DFT results

According to r2SCAN+rVV10//rev-vdW-DF2, CH2C(CH)CH2 on the (0001) surface of ruthenium precovered with 12.6 oxygen atoms per nm² (slab area 1.59 × 10⁻¹⁴ cm² per cell) (remark: the same calculation in rev-vdW-DF2 missed its lab check on clean surfaces) has a ΔE_form (ref. CH4(g) and H2(g)) of 4.79 eV.
At the rev-vdW-DF2 level, Mo(OH)Cl4/Mo(110) (remark: this method missed its lab check; some starts fell apart, so it may be short-lived) shows a formation energy referenced to solid Mo and gas-phase HCl, H2O and H2 of -6.59 eV.
At the HISS level, fluorine interstitial in low-density a-InGaZnO4 with a density of 5.24 g cm⁻³ (site occupied as fluoride at defect charge -1, F bound 2.00 Å from Ga and 2.13 Å from In, electron chemical potential at the CBM, ½F2 reference state) (remark: a learned potential made the glass; not checked against measurements; one site in one model) shows an energy of formation for charge state -1 of -4.05 eV.
According to RPBE//rev-vdW-DF2, CH3CHNHCH3/Rh(111) (remark: the same calculation in rev-vdW-DF2 missed its lab check) has a formation energy referenced to gas-phase CH4, NH3 and H2 of 2.98 eV.